With GGA-PBEsol, we obtain for a tantalum-for-zirconium substitution in ordered Zr0.5Ti0.5Si2 (F222, no. 22) (sublattice concentration 1/6) a substitution energy of 0.02 eV. Calculations on a boron-for-carbon substitution (site 4 of 4) in C3Si2 (I-4m2, no. 119) (sublattice concentration 1/30) with SevenNet-0 (machine-learned potential) yield a substitution energy of 1.89 eV. With PET-OMat-S (machine-learned potential), we obtain for Bi substituting for Cd in CdAl2S4 (I41/amd) (1 in 4) a substitution energy of 2.33 eV. Calculations on a gallium-for-copper substitution in CaCuH3 (Pm-3m, no. 221) (sublattice concentration 1/8) with GGA-PBE (remark: doubtful: it includes the strain energy of another functional's geometry) yield a substitution energy of 1.84 eV. Calculations on a cadmium-for-gold substitution (2-fold site) in Au2P3 (C2/m, no. 12) (sublattice concentration 1/12) with r²SCAN (remark: doubtful: it includes the strain energy of another functional's geometry) yield a substitution energy of 0.62 eV. Calculations on a fluorine-for-oxygen substitution (next to 2 Zr) in ordered Hf0.5Zr0.5O2 (P-4m2, no. 115) (sublattice concentration 1/16) with GGA-PBE yield a substitution energy of 1.80 eV. With PW91, we obtain for Bi substituting for Si (site 1 of 6) in BaLaAuSi3 (Amm2) (1 in 12) (remark: doubtful: it includes the strain energy of another functional's geometry) a substitution energy of 0.17 eV. Calculations on I substituting for Se (site 7 of 7) in W2Mo2SSe7 (Cm) (1 in 14) with PET-OMat-S+D3(BJ) (machine-learned potential) yield a substitution energy of 0.97 eV. With GGA-PBE, we obtain for a gallium-for-germanium substitution (site 2 of 5) in GeSiW (Cm, no. 8) (sublattice concentration 1/15) a substitution energy of -0.29 eV. With GGA-PBEsol, we obtain for a phosphorus-for-arsenic substitution in Al2AsInSr (P3m1, no. 156) (sublattice concentration 1/6) a substitution energy of -0.03 eV. With GGA-PBE, we obtain for an oxygen-for-arsenic substitution (site 2 of 4) in As4Ge3 (P31c, no. 159) (sublattice concentration 1/16) (remark: doubtful: it includes the strain energy of another functional's geometry) a substitution energy of -1.24 eV. Calculations on a sodium-for-silver substitution in delafossite AgLuO2 (sublattice concentration 1/7) with r²SCAN (remark: doubtful: it includes the strain energy of another functional's geometry) yield a substitution energy of -1.81 eV.